First-principles data

We ran DFT (PBEsol) on the Ti-Cu-Al compound TiCuAl$_2$ [P4/mmm, No. 123] (remark: without LO-TO splitting) and found that its top zone-centre optical mode is 297 cm^-1.
We ran hybrid DFT (HSE06) on MnAl6Sn2 [P-62m] and found that its theoretical energy band gap is 0.00 eV.
We ran DFT (LDA) on Hf$_3$ScAs$_2$ (hafnium scandium arsenide) [P$\bar{4}$m2, No. 115] and found that its DOS near E$_F$ (about ±0.2 eV) is 0.714 states/eV per atom.
When YTi2Ge4 [Immm] is calculated with PET-OMAD-S (machine-learned potential), the minimum optical phonon frequency ω$_{min}$ at the Γ point (imaginary modes negative) is 61.74 cm^-1.
We ran DFT (LDA) on Cd$_3$ZnSe$_2$Te$_2$ [R3m, No. 160] (remark: doubtful: the gap is so narrow that the bands may be inverted) and found that its hole effective mass (harmonic mean over directions) is 0.131 m0.
We ran HSEsol on Ru3Co2 [I4/mmm] (+1.2% uniaxial strain along [001]) and found that its theoretical energy band gap is 0.00 eV.
We ran DFT (PBEsol) on Hg2Mg4S2Te3Se [Cm] (remark: doubtful: the gap is so narrow that the bands may be inverted) and found that its CBM effective mass is 0.06 m0.
We ran DFT (r2SCAN) on Ca2AlNbO6 [Fm-3m] and found that its cell volume per atom is 11.3 Å^3/atom.
We ran DFT (PBEsol) on Dy$_2$Pt$_5$Si$_2$ (dysprosium platinum silicide) [P4/mmm, No. 123] and found that its DOS spin polarization near E$_F$ is -79.68 % and its maximum site-projected spin moment is 4.823 μ_B.
When CsHgInF$_6$ (cesium mercury indium fluoride) [P312, No. 149] is calculated with OFR2, the CBM effective mass is 0.71 m0.
We ran DFT (PBEsol) on Ag$_2$HgSiSTe$_3$ [Cm, No. 8] and found that its hole effective mass (harmonic mean over directions) is 0.143 m0.
We ran vdW-DF-cx on CaTl2Se2O8 [R-3m] and found that its theoretical direct gap E$_g$,dir is 3.945 eV.